First-principles data

Task: estimate the MACE-MPA-0 (machine-learned potential) result for Ba$_2$Sc$_2$Sb$_2$P (I4/mmm).
Answer: bulk modulus 39 GPa